DFT results

With DFT-PBEsol, we obtain for the band of the bend of OH bonded to Si (the higher in wavenumber of 2 such; one mode per cell) at the reacting site after the step O-H* + SiPh(OMe)3 → O-SiPh(OMe)2* + MeOH on α-cristobalite SiO2(101) slab bearing 4.9 single silanols (≡Si-OH) per square nanometer of surface (simulation cell of 1.6 nm²) (remark: not checked against measurements; the product may have lower forms) an out-of-plane IR intensity per cell of 7.3 km/mol. With r2SCAN+rVV10, we obtain for the band of the Si-H stretch of SiH2 bonded to two Si (2 modes per cell) at the reacting site before the step Si2H5* → SiH* + SiH4(g) (at two bonded surface atoms (Si-Si2H5 and Si-H)) on otherwise H-covered Si(110) (1.3 nm² cell) (remark: not checked against measurements; this method's intensities are noisy on Si and Ge, and weak ones by twofold or more) an out-of-plane IR intensity per cell of 2.3 km/mol.